Calculated properties

With DFT-PBE, we obtain for tetragonal SnZrBa2O6 (P4/mmm) (remark: without LO-TO splitting) a highest optical phonon frequency at Γ of 672 cm-1.
With PET-OMAD-S (machine-learned potential), we obtain for rhombohedral TiSiC2 (R3m) (remark: without LO-TO splitting) a highest optical phonon frequency at Γ of 744 cm-1.